At the r²SCAN level, an O vacancy in amorphous InGaZnO4 of low density (4.75 g/cm³) (remark: a learned potential made the glass; not checked against measurements) shows a standard deviation over samples of the long-range migration barrier from the deepest site (charge +2) of 0.19 eV. At the HSE06 (relaxed in HSE06) level, V_O in amorphous Ga-Zn-O (Ga:Zn = 2:1 at. ratio) (remark: a learned potential made the glass; not checked against measurements) shows a standard deviation over samples of the long-range migration barrier from the deepest site (charge +2) of 0.26 eV.